Computed values

Q: What does PBE+U give for Eu4Al2Si3 (No. 194)?
A: The net magnetic moment μ is 3.31 μ_B/atom.

Task: estimate the SCAN result for samarium monosulphide (SmS) (No. 225).
Answer: net magnetic moment μ 2.94 μ_B/atom

Q: What does DFT (PBE) give for rock-salt ErSb (Fm-3m) (+1% biaxial strain in the (111) plane)?
A: The net magnetic moment μ is 1.34 μ_B/atom.

Task: estimate the optB88-vdW result for BiCoO2S (No. 25) (at a pressure of 1.5 GPa).
Answer: net magnetic moment μ 0.00 μ_B/atom

Task: estimate the DFT (PBEsol) result for CdCrO2 (P21/m).
Answer: net magnetic moment μ 0.87 μ_B/atom

Task: estimate the DFT (PBE) result for VReTe4 (No. 187) (at a pressure of 3 GPa).
Answer: net magnetic moment μ 0.19 μ_B/atom

Task: estimate the LDA+U result for BFN (Ba2FeNbO6) (No. 123) (+1.5% (001) biaxial strain) (remark: not the ground state).
Answer: net magnetic moment μ 0.49 μ_B/atom

Q: What does PBEsol+D3 give for H12CuSnN2O6 (P-1) (-3% biaxial strain in the (100) plane)?
A: The net magnetic moment μ is 0.05 μ_B/atom.

Q: What does r2SCAN+rVV10 give for CrHf4NbN6 (No. 164) (+2.4% [0001] uniaxial strain, lateral dimensions fixed)?
A: The net magnetic moment μ is 0.18 μ_B/atom.

Task: estimate the DFT-LDA result for Fe3CoNi8 (No. 10).
Answer: net magnetic moment μ 1.20 μ_B/atom

Task: estimate the r2SCAN+rVV10 result for La2CoCuSb4 (No. 115) (+1.5% (001) biaxial strain) (remark: doubtful).
Answer: net magnetic moment μ 0.23 μ_B/atom

Q: What does DFT-LDA give for InFeSeTe (No. 156)?
A: The net magnetic moment μ is 0.51 μ_B/atom.

Task: estimate the DFT (r2SCAN) result for V2SO6 (No. 136).
Answer: net magnetic moment μ 0.22 μ_B/atom

Q: What does RPBE give for MnCo4Ni3 (No. 115) (+1.6% (100) biaxial strain)?
A: The net magnetic moment μ is 1.40 μ_B/atom.

Task: estimate the rSCAN result for MnFe3 (P4/mmm) (+2% biaxial strain in the (110) plane, other dimensions held).
Answer: net magnetic moment μ 2.83 μ_B/atom

Q: What does DFT (r2SCAN) give for Ag2CoF5 (C2/c)?
A: The net magnetic moment μ is 0.00 μ_B/atom.

Q: What does LDA (VWN) give for manganese distannide (MnSn2) (No. 140) (-2.25% (100) biaxial strain)?
A: The net magnetic moment μ is 0.60 μ_B/atom.

Task: estimate the DFT (PBE) result for L10 IrMn (P4/mmm) (+2.4% biaxial strain in the (110) plane).
Answer: net magnetic moment μ 0.00 μ_B/atom

Q: What does revPBE give for WMnO4 (No. 65)?
A: The net magnetic moment μ is 0.73 μ_B/atom.

Q: What does DFT (r2SCAN) give for CoBC (No. 187)?
A: The net magnetic moment μ is 0.63 μ_B/atom.

Q: What does DFT (PBEsol) give for Fe2Pt3Ni3 (No. 99)?
A: The net magnetic moment μ is 1.14 μ_B/atom.

Task: estimate the DFT (PBEsol) result for CoAgAl2 (P4/mmm) (remark: doubtful).
Answer: net magnetic moment μ 0.13 μ_B/atom

Q: What does DFT (PBE) give for Cs2MnPtI6 (No. 164)?
A: The net magnetic moment μ is 0.31 μ_B/atom.

When CoPt (tetragonal, P4/mmm) at ambient pressure is measured, the saturation moment per atom is 1.18 μB (low temperature).
Task: estimate the DFT (PBEsol) result for Bh CoPt (No. 187) (at a pressure of 2 GPa).
Answer: net magnetic moment μ 1.11 μ_B/atom

Q: What does DFT (PBE) give for V2NbMoO8 (No. 65) (+2% equibiaxial strain in (100), other strain components zero)?
A: The net magnetic moment μ is 0.37 μ_B/atom.

Q: What does DFT (PBEsol) give for W3MoCrN5 (No. 156) (-0.5% uniaxial deformation along [0001]) (remark: doubtful)?
A: The net magnetic moment μ is 0.07 μ_B/atom.

Task: estimate the DFT (r2SCAN) result for cubic potassium hexabromorhenate(IV) (-1.2% (001) biaxial strain) (remark: not the ground state).
Answer: net magnetic moment μ 0.33 μ_B/atom

Task: estimate the DFT (PBEsol) result for MnFePd3Ni3 (Pmmm) (at 3 GPa).
Answer: net magnetic moment μ 1.21 μ_B/atom

Q: What does DFT (r2SCAN) give for Fe2PtNi (No. 139)?
A: The net magnetic moment μ is 1.79 μ_B/atom.

Task: estimate the PBE0 result for NaFeF3 (Cmcm) (spins alternating (110) planes).
Answer: net magnetic moment μ 0.00 μ_B/atom

Task: estimate the DFT (PBEsol) result for B2 DyAl.
Answer: net magnetic moment μ 2.36 μ_B/atom

Q: What does DFT (PBE) give for NbFe3 (No. 225)?
A: The net magnetic moment μ is 1.28 μ_B/atom.